As3 Ga1 In4 Sb2 (Cm) by HSE03 (remark: doubtful: it includes the strain energy of another functional's geometry) -> energy of mixing from In4GaSb5 and In4GaAs5 in the Imm2 structure 10.98 meV/atom